Calculated properties

O4 Sn3 (space group P2₁/c, monoclinic), gap: HSE06, wavelength: 193, period: 100, width: 30, height: 150 | Meep, on r²SCAN with the gap of HSE06 | wire-grid extinction ratio (ER) at λ = 193 nm 19.9 dB | transmittance of the wire-grid polariser at a wavelength of 193 nm 29 %
Ag3 Ba2 In1 Sn4 (space group P4̄m2, tetragonal) | r2SCAN | enthalpy of formation -0.45 eV/atom
Cs1 Cu1 S4 Si1 (space group I4/mcm, tetragonal) | r2SCAN | G-modulus 5 GPa | Young's modulus E 13 GPa
Ag1 Cd2 In1 S4 (space group Cm, monoclinic) | r²SCAN's bands fitted to HSE06's (with spin-orbit coupling) | electronic band gap used (HSE06 hybrid functional, spin-orbit effects included) 1.26 eV